Computed values

r2SCAN+rVV10 gives SiH(NMe2)3 adsorbed on bare α-Al2O3(0001) (molecularly adsorbed at 0.73 per nm²) (remark: not checked against measurements) an adsorption energy E<sub>ads</sub> (negative = exothermic) of -2.47 eV.